DFT results

compound; space group; case; method; result
RhPt₂Zn; R-3m, #166; -; vdW-DF-cx; calculated band gap 0.00 eV
Pd₄Au₅; I4/mmm, #139; (1 0 0) surface, 17.0 Å thick film; HSE03; calculated band gap 0.00 eV
TaSn; -; (001) film, about 11 Å thick, with Pb for the outermost Sn; rev-vdW-DF2; work function φ 4.19 eV
CoMn₂TiO₆; R3, #146; Mg-on-Mn substitution (Mg_Mn) (site 1 of 2), site fraction 1/8; DFT-r2SCAN; "net spin magnetic moment per cell 19 Bohr magnetons; highest spin moment of any atom 4.329 Bohr magnetons"
CaScCuSe3; P21/m; (010) surface, 7.7 Å film; DFT-PBEsol; electron affinity (EA) 3.67 eV
BaSbAsO₆; P312, #149; -; DFT-PBEsol; "Voigt–Reuss–Hill shear modulus 46.60 GPa; Hill-averaged Young's modulus 121.5 GPa; single-crystal elastic constant C11 222.0 GPa; single-crystal elastic constant C12 100.2 GPa; single-crystal elastic constant C13 52.92 GPa"
Ti5Se4; I4/m; Cl substituting for Se, 1 in 12; r²SCAN+SOC; density of states within about 0.4 eV of the Fermi energy 0.703 states/eV per atom
HfTiPdCu; P4mm, #99; -; PET-OMat-S (machine-learned potential); formation enthalpy -0.39 eV atom⁻¹